First-principles data

tetragonal GdPd2O4 in I41/a; DFT (r2SCAN) (remark: the magnetic order is undecided); net moment 0.0 μB per atom
hexagonal LiEuP in P63/mmc; DFT (r2SCAN); net moment 2.3 μB per atom
monoclinic RbMnO2 in P21/m; r2SCAN+U+rVV10; net moment 0.0 μB per atom
AuVF7 in Cm; r2SCAN+U; net moment 0.0 μB per atom
orthorhombic KNaO in Cmcm; r2SCAN+rVV10; net moment 0.0 μB per atom
monoclinic KLiSi2O5 in Cm; DFT (r2SCAN); net moment 0.0 μB per atom
tetragonal TlAl4As5 in I-4; r2SCAN+rVV10; net moment 0.0 μB per atom
monoclinic Al2Si5O13 in C2; r2SCAN+D4; net moment 0.0 μB per atom
orthorhombic CsGeBr3 in Ama2; r2SCAN+rVV10; net moment 0.0 μB per atom
bracewellite (CrO(OH)); DFT-PBE; net moment 0.0 μB per atom
orthorhombic Li2CuP in Cmcm; hybrid DFT (HSE06); net moment 0.0 μB per atom
tetragonal U4Si2C3 in P4/mmm; DFT-PBE; net moment 0.0 μB per atom
tetragonal Nb6Ni7Ga6 in P-4m2; DFT-PBE; net moment 0.0 μB per atom
SrCaMg2Si2 in Pmc21; DFT (r2SCAN); net moment 0.0 μB per atom
tetragonal GdOs2Si2 in I4/mmm; DFT (r2SCAN); net moment 1.4 μB per atom
rhombohedral RbMg2Zn2As3 in R-3m; DFT (r2SCAN); net moment 0.0 μB per atom